Calculations on the overall reaction W(CH3)6(g) + 6 H2O(g) → W(s) + 6 CO(g) + 15 H2(g) with rev-vdW-DF2 (remark: this method missed its lab check, putting depositions too far uphill) yield an electronic reaction energy of 9.27 eV, a reaction free energy with each gas at 1 bar (200 °C) of -1.92 eV, a reaction free energy with each gas at 1 bar (300 °C) of -3.65 eV and a reaction free energy with each gas at 1 bar (400 °C) of -5.41 eV. With optB88-vdW//rev-vdW-DF2, we obtain for ScSi(s) formation via ScBr3(g) + 5/2 SiH3Cl(g) → ScSi(s) + 3/2 SiBr2(g) + 5/2 H2(g) + 5/2 HCl(g) (remark: this method missed its lab check, putting depositions too far uphill) an electronic reaction energy of 4.31 eV, a reaction free energy with each gas at 1 bar (200 °C) of 2.56 eV, a reaction free energy with each gas at 1 bar (300 °C) of 2.23 eV and a reaction free energy with each gas at 1 bar (400 °C) of 1.89 eV. Calculations on the reaction 3 MoO2Br2(g) + 12 SiH3Cl(g) → MoSi2(s) + 2 MoOBr3(g) + 6 SiCl2(g) + 4 SiO(g) + 18 H2(g) with rev-vdW-DF2 (remark: this method missed its lab check, putting depositions too far uphill) yield an electronic reaction energy of 11.82 eV, a reaction free energy with each gas at 1 bar (200 °C) of 1.84 eV, a reaction free energy with each gas at 1 bar (300 °C) of -0.03 eV and a reaction free energy with each gas at 1 bar (400 °C) of -1.91 eV. Calculations on the reaction ZrCpCl3(g) + Si2H6(g) → ZrSi2(s) + CpH(g) + H2(g) + 3 HCl(g) with optB88-vdW//rev-vdW-DF2 (remark: this method missed its lab check, putting depositions too far uphill) yield an electronic reaction energy of 3.58 eV, a reaction free energy with each gas at 1 bar (200 °C) of 1.90 eV, a reaction free energy with each gas at 1 bar (300 °C) of 1.57 eV and a reaction free energy with each gas at 1 bar (400 °C) of 1.24 eV.